DFT results

HSE06 hybrid DFT gives Os_C in C (Fd-3m, no. 227) (q = +1, S = 1/2, near-D2d symmetry) a net spin on all the C atoms of 0.27 electrons and a net spin on all the Os atoms of 0.73 electrons.

r²SCAN on r²SCAN+rVV10 geometries predicts that a C atom (bonded to 3 H and N; one of 4 alike) of intact adsorbed W(NtBu)2(NMe2)2 on distorted, bare (100) slab of cubic TaN (adsorbed at an areal density of 0.65/nm²) (remark: the thin slab distorts; the surface is metastable, as it has a lower form; at best metastable, as a reacted form is lower; a bond of the surface opens) has a Bader charge of C (ground state) of 0.38 e, a Bader charge of C (with the core hole, counting its charge) of -0.80 e, an adsorbate's gain of Bader electrons with the core hole (which overstates the charge transfer) of 0.53 and a range of the initial-state C 1s shifts over the like atoms (highest less lowest) of 0.13 eV.

PBE0-D3(BJ) on r²SCAN+rVV10 geometries predicts that the reaction Se-Se + HBr → Se-Br + H-Se of one molecule with one Se-Se bond in GeSe2 glass (representative 2.34 Å Se–Se bond, attacked Se with 1 Se + 1 Ge neighbours, leaving Se with 1 Se + 1 Ge at 102° to the bond) (remark: barely checked against measurements; a learned potential made the glass; probably about 0.2 eV too low, to judge by coupled cluster on molecules; the highest of 2 saddles; the attacked bond doesn't fully break) has a transition-state energy (relative to the free gas and the empty glass) of 1.42 eV and an activation barrier (from the molecule's lowest state beside the bond) of 2.00 eV.

PBEsol on HSE06 geometries gives Te_O in m-ZrO2 (charge -1, spin 1/2, on the O site with 3 Zr at a mean 2.09 Å, about C1 symmetry, nucleus: Te with 4 Zr at 2.60 to 2.93 Å and 5 O at 2.71 to 2.99 Å, part of the defect, 2.6 Å from the atom with the most spin) a net spin on the atom (in its Voronoi cell) of 0.011 electrons.